DFT results

crystal & symmetry & theory & result \\
\hline
NaCl-type erbium monosulfide & - & r²SCAN & interband ε2 (0.5 eV) 5.4; interband ε2 (0.75 eV) 2.3; interband ε2 (1 eV) 1.5; interband ε2 (1.25 eV) 1.5; interband ε2 (1.5 eV) 1.3; interband ε2 (2 eV) 1.2 \\
Hf$_3$C$_2$S & P6$_3$/mmc, hexagonal & r²SCAN & interband ε2 (3 eV) 6.1; interband ε2 (5 eV) 8.9 \\
SnNbZr$_2$ & P4/mmm, tetragonal & r²SCAN & interband ε2 (3 eV) 18; interband ε2 (5 eV) 11 \\
Ce$_2$CmO$_6$ & P-3m1, trigonal & r²SCAN & interband ε2 (0.5 eV) 0.90; interband ε2 (0.75 eV) 0.35; interband ε2 (1 eV) 0.51; interband ε2 (1.25 eV) 0.82; interband ε2 (1.5 eV) 1.1; interband ε2 (2 eV) 2.7 \\
PtMnHf$_2$ & P4/mmm, tetragonal & r²SCAN & interband ε2 (3 eV) 8.6; interband ε2 (5 eV) 10 \\
Ti4AsPN2 & P-6m2 & r²SCAN & interband ε2 (3 eV) 15; interband ε2 (5 eV) 8.3 \\
Al$_8$Y$_3$La & P3m1, trigonal & r²SCAN & interband ε2 (3 eV) 19; interband ε2 (5 eV) 7.6 \\
In$_4$Sc$_4$Y$_5$ & I4/m, tetragonal & r²SCAN & interband ε2 (0.5 eV) 58; interband ε2 (0.75 eV) 40; interband ε2 (1 eV) 35; interband ε2 (1.25 eV) 28; interband ε2 (1.5 eV) 25; interband ε2 (2 eV) 15 \\
CsCl-type IrLu & - & r²SCAN & interband ε2 (0.5 eV) 123; interband ε2 (0.75 eV) 85; interband ε2 (1 eV) 47; interband ε2 (1.25 eV) 31; interband ε2 (1.5 eV) 21; interband ε2 (2 eV) 9.6 \\
beta-thorium & - & r²SCAN & interband ε2 (0.5 eV) 136; interband ε2 (0.75 eV) 106; interband ε2 (1 eV) 85; interband ε2 (1.25 eV) 70; interband ε2 (1.5 eV) 39; interband ε2 (2 eV) 26 \\
Zr2CoCu & Fm-3m & r²SCAN & interband ε2 (0.5 eV) 28; interband ε2 (0.75 eV) 48; interband ε2 (1 eV) 36; interband ε2 (1.25 eV) 25; interband ε2 (1.5 eV) 18; interband ε2 (2 eV) 14 \\
GaCuPt$_2$La & I-4m2, tetragonal & r²SCAN & interband ε2 (0.5 eV) 61; interband ε2 (0.75 eV) 48; interband ε2 (1 eV) 42; interband ε2 (1.25 eV) 21; interband ε2 (1.5 eV) 15; interband ε2 (2 eV) 15 \\
Al$_2$AuNi & P4/mmm, tetragonal & r²SCAN & interband ε2 (3 eV) 8.4; interband ε2 (5 eV) 7.6 \\
Ca2Zn7 & R-3m & r²SCAN & interband ε2 (0.5 eV) 145; interband ε2 (0.75 eV) 55; interband ε2 (1 eV) 35; interband ε2 (1.25 eV) 26; interband ε2 (1.5 eV) 25; interband ε2 (2 eV) 15 \\
Y6BS5 & C2/m & r²SCAN & interband ε2 (3 eV) 3.9; interband ε2 (5 eV) 4.6 \\
Sn$_3$InAu$_3$ & R-3, rhombohedral & r²SCAN & interband ε2 (3 eV) 8.3; interband ε2 (5 eV) 3.3 \\
Zn$_8$Y$_3$ & Immm, orthorhombic & r²SCAN & interband ε2 (3 eV) 8.1; interband ε2 (5 eV) 8.4 \\
Ti2Ru5AlB2 & P4/mbm & r²SCAN & interband ε2 (3 eV) 25; interband ε2 (5 eV) 9.9 \\
ordered Sr$_{0.5}$Ca$_{0.5}$Ga$_2$ & Imm2, orthorhombic & r²SCAN & interband ε2 (3 eV) 20; interband ε2 (5 eV) 4.5 \\
Al$_4$PdGe & I4$_1$/amd, tetragonal & r²SCAN & interband ε2 (3 eV) 23; interband ε2 (5 eV) 6.5 \\
InPdRhZr & F-43m, cubic & r²SCAN & interband ε2 (3 eV) 17; interband ε2 (5 eV) 8.8 \\
Hf$_{10}$Si$_7$ & P-31m, trigonal & r²SCAN & interband ε2 (3 eV) 14; interband ε2 (5 eV) 11 \\
Bi$_3$Au$_4$Sb & Pm-3m, cubic & r2SCAN+rVV10 & interband ε2 (3 eV) 6.7; interband ε2 (5 eV) 3.4 \\
TaYC$_2$ & Pnma, orthorhombic & r²SCAN & interband ε2 (3 eV) 10; interband ε2 (5 eV) 7.8 \\